Simulation summary

[r²SCAN+rVV10] C₁₄H₁₁O₄Rb [C2/c]: exfoliation energy = 12.1 meV/Å², exfoliation energy = 9 meV/atom, layer ionisation energy = 5.47 eV, layer electron affinity = 1.63 eV, layer thickness between outermost nuclei = 13.88 Å
[r²SCAN with HSE06 band edges] Zn2SnSiN4 [Pmn21], Si on Sn's site, in equilibrium with the phases into which the crystal would decompose: formation energy with Fermi level in mid gap = 0.90 eV